Relaxed structures from a DFT study of ZrCl4 adsorbed on hydroxylated α-Al2O3(0001), with 5.1 terminal OH and 5.1 bridging OH per nm²

They can include metastable forms and reference structures, such as a clean host or a free molecule. Learned potentials proposed many of the starting structures, and made any amorphous part.

A slab (Al56Cl4H28O98Zr), relaxed in r2SCAN+rVV10 with the first 56 atoms held:
187
Lattice="12.5758 0 0 -6.2879 10.891 0 0 0 33" pbc="T T F"
H 12.078 0.426 5.001
H 7.579 1.984 5.002
H 3.086 3.545 5.004
H -1.402 5.098 5.001
H 6.686 6.653 5.001
H 2.189 8.203 5
H -2.3 9.76 5
O 7.993 1.371 5.608
O 3.509 2.935 5.607
O -0.982 4.489 5.608
O 7.103 6.043 5.608
O 2.608 7.595 5.608
O -1.886 9.149 5.608
O 6.199 10.703 5.608
H 1.772 1.181 7.071
H 9.855 2.739 7.071
H 5.361 4.297 7.069
H 0.868 5.855 7.068
H -3.622 7.409 7.069
H 4.464 8.963 7.069
H -0.028 10.52 7.068
Al 7.934 1.521 7.303
Al 3.443 3.078 7.303
Al -1.048 4.633 7.303
Al 7.036 6.189 7.303
Al 2.545 7.744 7.303
Al -1.947 9.3 7.302
Al 6.138 10.855 7.303
O 1.209 1.086 7.858
O 9.293 2.642 7.858
O 4.803 4.198 7.859
O 0.311 5.755 7.858
O -4.18 7.31 7.858
O 3.904 8.866 7.857
O -0.588 10.422 7.856
O 10.981 0.625 8.012
O 3.784 1.529 8.037
O 6.489 2.181 8.012
O -0.707 3.085 8.038
O 1.997 3.737 8.011
O 7.378 4.64 8.038
O -2.493 5.293 8.012
O 2.887 6.196 8.038
O 5.591 6.848 8.012
O -1.605 7.752 8.038
O 1.1 8.405 8.012
O 6.479 9.307 8.038
O -3.392 9.96 8.012
O 1.988 10.864 8.038
Al 5.336 1.127 8.858
Al 0.845 2.683 8.858
Al 8.929 4.239 8.858
Al 4.438 5.795 8.858
Al -0.054 7.351 8.858
Al -4.545 8.906 8.858
Al 3.539 10.462 8.858
Al 2.731 0.52 9.204
Al 10.817 2.076 9.204
Al 6.327 3.63 9.207
Al 1.834 5.189 9.196
Al -2.658 6.747 9.204
Al 5.426 8.3 9.203
Al 0.933 9.857 9.2
O 4.298 0.085 10.101
O 6.739 0.553 10.123
O 9.611 0.975 10.137
O -0.189 1.637 10.105
O 2.253 2.101 10.132
O 5.114 2.519 10.147
O 7.903 3.192 10.109
O 10.343 3.667 10.144
O 0.626 4.071 10.141
O 3.408 4.741 10.093
O 5.856 5.211 10.135
O -1.094 6.301 10.101
O 1.349 6.763 10.103
O 4.221 7.18 10.123
O 7 7.859 10.109
O -3.14 8.33 10.133
O -0.286 8.746 10.125
O 2.509 9.419 10.084
O 4.955 9.892 10.12
O -4.77 10.299 10.147
O 8.713 5.631 10.153
Al 2.672 7.779 10.934
Al 12.556 0.005 10.958
Al 8.067 1.551 10.954
Al 3.576 3.116 10.954
Al -0.904 4.674 10.959
Al 7.173 6.227 10.964
Al -1.809 9.348 10.954
Al 0.004 7.264 11.448
Al 5.407 1.028 11.474
Al 0.907 2.585 11.46
Al 9.008 4.147 11.474
Al 4.512 5.703 11.453
Al -4.477 8.808 11.469
Al 3.599 10.358 11.455
O 8.355 0.11 12.243
O 2.975 6.295 12.243
O 1.321 8.249 12.222
O 3.821 8.71 12.239
O 11.21 0.48 12.301
O 1.079 0.96 12.335
O 3.858 1.63 12.301
O 6.729 2.064 12.293
O -0.622 3.189 12.294
O 2.236 3.594 12.289
O 4.677 4.074 12.324
O 7.476 4.74 12.306
O -2.252 5.168 12.34
O 0.186 5.625 12.294
O 5.842 6.701 12.292
O 8.28 7.176 12.347
O -1.537 7.856 12.271
O 6.557 9.404 12.299
O -3.166 9.832 12.295
O -0.707 10.296 12.317
O 9.188 2.535 12.365
Al 2.642 0.514 13.233
Al 10.754 2.06 13.243
Al 6.241 3.637 13.215
Al 1.771 5.206 13.168
Al 5.337 8.288 13.207
Al -2.716 6.766 13.255
Al 0.907 9.824 13.272
Al 8.134 1.464 13.548
Al 2.742 7.727 13.517
Al -1.754 9.261 13.536
Al 3.639 3.028 13.563
Al -0.825 4.635 13.559
Al 7.251 6.136 13.573
Al 6.307 10.781 13.567
O 2.32 9.261 14.3
O 6.975 0.447 14.41
O 9.667 1.042 14.428
O 5.194 2.632 14.392
O 0.725 4.196 14.357
O 6.094 5.086 14.429
O 1.621 6.612 14.356
O 4.298 7.286 14.357
O -2.913 8.213 14.412
O -0.25 8.877 14.37
O -4.711 10.407 14.405
O -0.333 1.487 14.549
O 2.479 1.991 14.463
O -1.924 3.537 14.459
O 3.286 4.625 14.544
O 8.809 5.725 14.454
O 5.135 9.757 14.458
O 7.789 3.069 14.603
O -1.098 6.257 14.627
O 6.87 7.732 14.573
O -2.139 10.86 14.554
Al 0.985 2.639 15.038
Al 3.533 10.265 14.996
Al 5.524 1.069 15.107
Al 9.171 4.15 15.092
Al 4.627 5.75 15.104
Al 0.34 7.461 15.147
Al -4.354 8.856 15.132
H 2.661 4.6 15.284
H 6.294 7.632 15.349
H 11.713 1.294 15.354
H 7.19 2.935 15.354
H -1.63 6.124 15.428
H -2.669 10.735 15.357
O 0.933 8.047 16.703
H 2.124 9.058 16.679
O 2.919 9.724 16.66
O 5.429 1.225 16.807
O 0.661 2.874 16.766
O 9.463 3.917 16.825
O 4.528 5.893 16.802
O -4.299 8.847 16.834
H 5.759 0.561 17.411
Cl 11.032 0.967 17.391
H 1.26 2.518 17.434
H 4.855 5.246 17.424
H 1.075 7.415 17.412
H -4.839 9.38 17.414
H 8.844 4.196 17.509
H 3.142 10.076 17.526
Cl -0.746 5.686 17.686
Zr -1.219 3.343 18.038
Cl 0.414 2.973 19.731
Cl 9.683 3.401 19.731

A slab (Al56Cl4H28O98Zr), relaxed in r2SCAN+rVV10 with the first 56 atoms held:
187
Lattice="12.5758 0 0 -6.2879 10.891 0 0 0 33" pbc="T T F"
H 12.078 0.426 5.001
H 7.579 1.984 5.002
H 3.086 3.545 5.004
H -1.402 5.098 5.001
H 6.686 6.653 5.001
H 2.189 8.203 5
H -2.3 9.76 5
O 7.993 1.371 5.608
O 3.509 2.935 5.607
O -0.982 4.489 5.608
O 7.103 6.043 5.608
O 2.608 7.595 5.608
O -1.886 9.149 5.608
O 6.199 10.703 5.608
H 1.772 1.181 7.071
H 9.855 2.739 7.071
H 5.361 4.297 7.069
H 0.868 5.855 7.068
H -3.622 7.409 7.069
H 4.464 8.963 7.069
H -0.028 10.52 7.068
Al 7.934 1.521 7.303
Al 3.443 3.078 7.303
Al -1.048 4.633 7.303
Al 7.036 6.189 7.303
Al 2.545 7.744 7.303
Al -1.947 9.3 7.302
Al 6.138 10.855 7.303
O 1.209 1.086 7.858
O 9.293 2.642 7.858
O 4.803 4.198 7.859
O 0.311 5.755 7.858
O -4.18 7.31 7.858
O 3.904 8.866 7.857
O -0.588 10.422 7.856
O 10.981 0.625 8.012
O 3.784 1.529 8.037
O 6.489 2.181 8.012
O -0.707 3.085 8.038
O 1.997 3.737 8.011
O 7.378 4.64 8.038
O -2.493 5.293 8.012
O 2.887 6.196 8.038
O 5.591 6.848 8.012
O -1.605 7.752 8.038
O 1.1 8.405 8.012
O 6.479 9.307 8.038
O -3.392 9.96 8.012
O 1.988 10.864 8.038
Al 5.336 1.127 8.858
Al 0.845 2.683 8.858
Al 8.929 4.239 8.858
Al 4.438 5.795 8.858
Al -0.054 7.351 8.858
Al -4.545 8.906 8.858
Al 3.539 10.462 8.858
Al 2.731 0.52 9.205
Al 10.816 2.076 9.204
Al 6.327 3.63 9.207
Al 1.834 5.189 9.196
Al -2.658 6.747 9.205
Al 5.426 8.3 9.203
Al 0.933 9.857 9.2
O 4.297 0.085 10.102
O 6.739 0.553 10.122
O 9.611 0.975 10.137
O -0.189 1.638 10.105
O 2.253 2.102 10.132
O 5.113 2.519 10.147
O 7.903 3.193 10.109
O 10.343 3.667 10.144
O 0.625 4.071 10.141
O 3.408 4.741 10.092
O 5.856 5.212 10.136
O -1.094 6.301 10.101
O 1.349 6.763 10.103
O 4.221 7.18 10.124
O 7 7.859 10.11
O -3.14 8.33 10.133
O -0.286 8.746 10.125
O 2.508 9.419 10.083
O 4.954 9.892 10.12
O -4.77 10.299 10.147
O 8.713 5.631 10.154
Al 2.672 7.779 10.933
Al 12.556 0.006 10.958
Al 8.066 1.551 10.952
Al 3.575 3.117 10.955
Al -0.905 4.674 10.958
Al 7.174 6.227 10.967
Al -1.808 9.348 10.955
Al 0.004 7.264 11.448
Al 5.405 1.029 11.474
Al 0.907 2.585 11.46
Al 9.008 4.147 11.474
Al 4.512 5.704 11.453
Al -4.476 8.808 11.47
Al 3.599 10.36 11.454
O 8.355 0.109 12.242
O 2.976 6.296 12.243
O 1.321 8.249 12.223
O 3.819 8.71 12.238
O 11.209 0.481 12.3
O 1.077 0.961 12.334
O 3.857 1.63 12.302
O 6.729 2.064 12.291
O -0.623 3.188 12.295
O 2.236 3.594 12.289
O 4.677 4.074 12.323
O 7.477 4.743 12.308
O -2.253 5.167 12.34
O 0.188 5.624 12.293
O 5.843 6.704 12.294
O -1.536 7.856 12.271
O 6.556 9.404 12.296
O -3.165 9.832 12.296
O -0.708 10.297 12.318
O 9.188 2.536 12.366
O 8.28 7.177 12.352
Al 2.64 0.516 13.233
Al 10.753 2.059 13.245
Al 6.24 3.637 13.215
Al 1.772 5.205 13.169
Al 5.335 8.291 13.202
Al -2.713 6.764 13.256
Al 0.907 9.824 13.271
Al 8.133 1.462 13.545
Al 2.743 7.728 13.517
Al -1.754 9.264 13.538
Al 3.637 3.028 13.564
Al -0.824 4.633 13.557
Al 7.25 6.141 13.578
Al 6.307 10.782 13.567
O 2.319 9.261 14.301
O 6.973 0.446 14.405
O 9.665 1.041 14.428
O 5.192 2.632 14.39
O 0.725 4.196 14.36
O 6.094 5.087 14.43
O 1.624 6.612 14.357
O 4.301 7.288 14.358
O -2.909 8.211 14.413
O -0.25 8.878 14.37
O -4.711 10.407 14.396
O 2.475 1.993 14.464
O -1.925 3.54 14.462
O 3.286 4.626 14.543
O 8.808 5.726 14.46
O 5.133 9.757 14.451
O -0.334 1.485 14.55
O 7.781 3.067 14.594
O -1.096 6.255 14.617
O 6.875 7.737 14.59
O -2.139 10.861 14.566
Al 0.981 2.64 15.044
Al 3.535 10.265 14.996
Al 5.526 1.073 15.108
Al 9.163 4.144 15.085
Al 4.627 5.75 15.104
Al 0.341 7.46 15.143
Al -4.347 8.866 15.132
H 7.188 2.926 15.35
H 2.663 4.598 15.284
H 6.272 7.667 15.348
H 11.714 1.291 15.357
H -1.608 6.102 15.428
H -2.681 10.743 15.363
O 0.921 8.034 16.707
H 2.136 9.052 16.682
O 2.927 9.715 16.66
O 5.472 1.256 16.807
O 0.645 2.886 16.772
O 9.427 3.889 16.818
O 4.527 5.887 16.803
O -4.354 9.055 16.825
H 5.822 0.605 17.415
Cl 11.012 0.98 17.393
H 1.208 2.46 17.43
H 4.833 5.225 17.422
H 1.064 7.396 17.409
H 8.779 4.084 17.504
H -3.923 8.476 17.451
H 3.188 10.027 17.532
Cl -0.838 5.712 17.661
Zr -1.251 3.346 18.029
Cl 0.365 3.049 19.744
Cl 9.631 3.393 19.712

A slab (Al56Cl4H28O98Zr), relaxed in r2SCAN+rVV10 with the first 56 atoms held:
187
Lattice="12.5758 0 0 -6.2879 10.891 0 0 0 33" pbc="T T F"
H 12.078 0.426 5.001
H 7.579 1.984 5.002
H 3.086 3.545 5.004
H -1.402 5.098 5.001
H 6.686 6.653 5.001
H 2.189 8.203 5
H -2.3 9.76 5
O 7.993 1.371 5.608
O 3.509 2.935 5.607
O -0.982 4.489 5.608
O 7.103 6.043 5.608
O 2.608 7.595 5.608
O -1.886 9.149 5.608
O 6.199 10.703 5.608
H 1.772 1.181 7.071
H 9.855 2.739 7.071
H 5.361 4.297 7.069
H 0.868 5.855 7.068
H -3.622 7.409 7.069
H 4.464 8.963 7.069
H -0.028 10.52 7.068
Al 7.934 1.521 7.303
Al 3.443 3.078 7.303
Al -1.048 4.633 7.303
Al 7.036 6.189 7.303
Al 2.545 7.744 7.303
Al -1.947 9.3 7.302
Al 6.138 10.855 7.303
O 1.209 1.086 7.858
O 9.293 2.642 7.858
O 4.803 4.198 7.859
O 0.311 5.755 7.858
O -4.18 7.31 7.858
O 3.904 8.866 7.857
O -0.588 10.422 7.856
O 10.981 0.625 8.012
O 3.784 1.529 8.037
O 6.489 2.181 8.012
O -0.707 3.085 8.038
O 1.997 3.737 8.011
O 7.378 4.64 8.038
O -2.493 5.293 8.012
O 2.887 6.196 8.038
O 5.591 6.848 8.012
O -1.605 7.752 8.038
O 1.1 8.405 8.012
O 6.479 9.307 8.038
O -3.392 9.96 8.012
O 1.988 10.864 8.038
Al 5.336 1.127 8.858
Al 0.845 2.683 8.858
Al 8.929 4.239 8.858
Al 4.438 5.795 8.858
Al -0.054 7.351 8.858
Al -4.545 8.906 8.858
Al 3.539 10.462 8.858
Al 2.732 0.52 9.204
Al 10.816 2.078 9.2
Al 6.325 3.634 9.202
Al 1.83 5.189 9.202
Al -2.655 6.743 9.206
Al 5.428 8.298 9.204
Al 0.934 9.856 9.2
O 4.301 0.079 10.102
O 6.743 0.55 10.127
O 9.606 0.963 10.14
O -0.188 1.634 10.095
O 2.256 2.104 10.129
O 5.114 2.522 10.14
O 7.896 3.192 10.098
O 10.338 3.654 10.123
O 0.624 4.07 10.135
O 3.405 4.751 10.099
O 5.848 5.221 10.134
O 8.708 5.634 10.138
O -1.085 6.302 10.098
O 1.357 6.776 10.122
O 4.218 7.189 10.147
O 7.001 7.856 10.107
O -3.138 8.329 10.132
O -0.274 8.746 10.137
O 2.506 9.415 10.097
O 4.95 9.88 10.128
O -4.764 10.296 10.143
Al 12.562 0.005 10.942
Al 8.067 1.561 10.953
Al 3.576 3.121 10.953
Al -0.913 4.665 10.968
Al 7.18 6.226 10.962
Al 2.671 7.785 10.956
Al -1.81 9.335 10.955
Al 5.404 1.036 11.46
Al 0.912 2.593 11.46
Al 9 4.141 11.456
Al 4.506 5.708 11.463
Al 0.006 7.248 11.46
Al -4.468 8.795 11.473
Al 3.601 10.369 11.455
O 8.351 0.07 12.271
O 11.22 0.481 12.277
O 1.086 0.956 12.312
O 3.866 1.634 12.277
O 6.73 2.05 12.287
O 9.171 2.51 12.321
O -0.614 3.184 12.286
O 2.24 3.602 12.291
O 4.677 4.078 12.316
O 7.46 4.743 12.273
O -2.263 5.132 12.271
O 0.212 5.605 12.277
O 2.966 6.301 12.286
O 5.836 6.726 12.304
O -1.532 7.868 12.266
O 1.33 8.264 12.29
O 3.766 8.742 12.318
O 6.564 9.398 12.288
O -3.162 9.825 12.313
O -0.716 10.299 12.317
O 8.292 7.183 12.359
Al 2.656 0.535 13.214
Al 10.753 2.071 13.212
Al 6.249 3.637 13.206
Al 1.75 5.188 13.205
Al 5.323 8.306 13.202
Al 0.852 9.849 13.216
Al -2.656 6.688 13.289
Al -1.748 9.248 13.546
Al 6.322 10.805 13.532
Al 8.14 1.461 13.55
Al 3.646 3.036 13.555
Al -0.844 4.621 13.59
Al 7.246 6.146 13.556
Al 2.723 7.688 13.568
O 6.981 0.414 14.401
O 9.689 1.048 14.37
O 2.495 1.982 14.409
O 5.202 2.629 14.366
O -1.972 3.492 14.412
O 0.728 4.173 14.403
O 6.088 5.087 14.398
O 8.762 5.712 14.396
O -1.254 6.159 14.435
O 1.564 6.642 14.431
O 4.296 7.294 14.376
O -0.203 8.838 14.373
O 5.187 9.744 14.407
O -4.708 10.429 14.39
O -0.322 1.491 14.529
O -2.891 8.2 14.461
O 7.791 3.055 14.58
O 3.292 4.637 14.569
O 2.371 9.281 14.564
O -2.107 10.847 14.564
O 6.91 7.728 14.682
Al 0.003 7.211 15.013
Al 5.542 1.086 15.11
Al 1.027 2.604 15.108
Al 9.17 4.17 15.062
Al 4.652 5.751 15.116
Al -4.339 8.898 15.082
Al 3.732 10.398 15.12
H 11.731 1.389 15.343
H 2.669 4.582 15.31
H 1.786 9.168 15.331
H 7.218 2.96 15.359
H 6.279 7.619 15.413
H -2.641 10.744 15.367
H -2.902 6.898 16.002
O 5.485 1.306 16.791
O 0.821 2.376 16.785
O 9.073 4.325 16.806
O 4.679 5.986 16.802
O -3.991 9.252 16.803
O 3.687 10.568 16.811
O -3.229 6.736 16.912
H 9.248 5.668 17.004
H -4.382 10.072 17.134
Cl -0.115 7.495 17.171
H 9.534 3.755 17.426
H 5.05 5.375 17.437
H 5.708 0.663 17.463
H 0.93 2.995 17.502
H 3.977 9.92 17.452
Zr -3.018 8.087 18.491
Cl -1.822 10.021 19.111
Cl 7.486 8.311 19.561
Cl -2.207 6.349 19.858

A slab (Al56H28O98), relaxed in r2SCAN+rVV10 with the first 56 atoms held:
182
Lattice="12.5758 0 0 -6.2879 10.891 0 0 0 29" pbc="T T F"
H 12.078 0.426 5.001
H 7.579 1.984 5.002
H 3.086 3.545 5.004
H -1.402 5.098 5.001
H 6.686 6.653 5.001
H 2.189 8.203 5
H -2.3 9.76 5
O 7.993 1.371 5.608
O 3.509 2.935 5.607
O -0.982 4.489 5.608
O 7.103 6.043 5.608
O 2.608 7.595 5.608
O -1.886 9.149 5.608
O 6.199 10.703 5.608
H 1.772 1.181 7.071
H 9.855 2.739 7.071
H 5.361 4.297 7.069
H 0.868 5.855 7.068
H -3.622 7.409 7.069
H 4.464 8.963 7.069
H -0.028 10.52 7.068
Al 7.934 1.521 7.303
Al 3.443 3.078 7.303
Al -1.048 4.633 7.303
Al 7.036 6.189 7.303
Al 2.545 7.744 7.303
Al -1.947 9.3 7.302
Al 6.138 10.855 7.303
O 1.209 1.086 7.858
O 9.293 2.642 7.858
O 4.803 4.198 7.859
O 0.311 5.755 7.858
O -4.18 7.31 7.858
O 3.904 8.866 7.857
O -0.588 10.422 7.856
O 10.981 0.625 8.012
O 3.784 1.529 8.037
O 6.489 2.181 8.012
O -0.707 3.085 8.038
O 1.997 3.737 8.011
O 7.378 4.64 8.038
O -2.493 5.293 8.012
O 2.887 6.196 8.038
O 5.591 6.848 8.012
O -1.605 7.752 8.038
O 1.1 8.405 8.012
O 6.479 9.307 8.038
O -3.392 9.96 8.012
O 1.988 10.864 8.038
Al 5.336 1.127 8.858
Al 0.845 2.683 8.858
Al 8.929 4.239 8.858
Al 4.438 5.795 8.858
Al -0.054 7.351 8.858
Al -4.545 8.906 8.858
Al 3.539 10.462 8.858
Al 2.734 0.52 9.204
Al 10.816 2.077 9.202
Al 6.326 3.63 9.204
Al 1.833 5.189 9.201
Al -2.657 6.746 9.203
Al 5.424 8.3 9.201
Al 0.934 9.855 9.204
O 4.305 0.08 10.101
O 6.746 0.548 10.13
O 9.608 0.968 10.142
O -0.19 1.637 10.103
O 2.253 2.103 10.13
O 5.118 2.52 10.141
O 7.9 3.19 10.104
O 10.34 3.661 10.134
O 0.623 4.073 10.142
O 3.406 4.744 10.097
O 5.849 5.214 10.129
O 8.709 5.632 10.142
O -1.089 6.303 10.099
O 1.353 6.767 10.119
O 4.216 7.184 10.133
O 6.998 7.861 10.1
O -3.136 8.33 10.129
O -0.279 8.744 10.133
O 2.507 9.418 10.094
O 4.952 9.891 10.123
O -4.767 10.3 10.141
Al 7.17 6.228 10.949
Al 12.559 0.006 10.951
Al 8.068 1.554 10.96
Al 3.582 3.113 10.953
Al -0.913 4.676 10.959
Al 2.674 7.782 10.955
Al -1.805 9.341 10.959
Al 3.597 10.365 11.45
Al 5.413 1.018 11.473
Al 0.912 2.594 11.462
Al 9.001 4.144 11.465
Al 4.501 5.7 11.456
Al 0.012 7.259 11.459
Al -4.474 8.811 11.458
O 8.364 0.093 12.282
O 11.207 0.485 12.308
O 1.08 0.959 12.32
O 3.869 1.633 12.277
O 6.727 2.052 12.293
O 9.177 2.517 12.34
O -0.626 3.187 12.285
O 2.238 3.604 12.291
O 4.679 4.074 12.325
O 7.463 4.739 12.284
O -2.257 5.159 12.301
O 0.183 5.622 12.312
O 2.971 6.298 12.273
O 5.834 6.705 12.282
O 8.275 7.181 12.32
O -1.531 7.854 12.274
O 1.325 8.253 12.262
O 3.808 8.73 12.272
O 6.562 9.411 12.281
O -3.158 9.829 12.288
O -0.698 10.29 12.338
Al 2.658 0.521 13.211
Al 10.745 2.083 13.226
Al 6.247 3.632 13.222
Al 1.757 5.197 13.204
Al -2.724 6.748 13.226
Al 5.35 8.285 13.19
Al 0.903 9.818 13.32
Al 7.244 6.134 13.545
Al -1.747 9.254 13.548
Al 8.125 1.473 13.554
Al 3.643 3.03 13.554
Al -0.841 4.594 13.564
Al 2.721 7.727 13.554
Al -6.239 10.808 13.552
O 6.979 0.448 14.437
O 9.68 1.058 14.445
O 2.49 1.973 14.403
O 5.192 2.631 14.391
O -1.994 3.533 14.424
O 0.712 4.173 14.382
O 6.086 5.094 14.416
O 8.792 5.743 14.395
O 1.601 6.618 14.399
O 4.294 7.308 14.365
O -2.909 8.206 14.412
O -0.247 8.85 14.409
O 2.314 9.255 14.418
O 5.194 9.755 14.434
O -4.695 10.407 14.389
O 6.864 7.729 14.539
O -2.13 10.857 14.546
O -0.32 1.516 14.554
O 7.774 3.073 14.555
O 3.292 4.619 14.585
O -1.181 6.198 14.566
Al 3.603 10.279 14.868
Al 5.515 1.076 15.116
Al 1.046 2.628 15.114
Al 9.13 4.19 15.118
Al 4.631 5.765 15.098
Al 0.208 7.347 15.139
Al -4.362 8.85 15.101
H 11.656 1.427 15.311
H 7.229 2.951 15.348
H 2.68 4.546 15.335
H 6.326 7.599 15.336
H -2.7 10.775 15.327
H -1.726 6.096 15.361
O 3.613 9.845 16.734
O 5.38 1.191 16.817
O 1.013 2.746 16.816
O 9.106 4.159 16.825
O 4.629 6.05 16.793
O -4.538 8.918 16.804
O 0.14 7.395 16.853
H 2.831 9.304 16.933
H 4.384 9.309 16.977
H 5.734 0.531 17.411
H 1.504 2.15 17.38
H 8.619 4.779 17.363
H 4.915 5.398 17.431
H 0.431 6.649 17.378
H -3.988 8.424 17.41
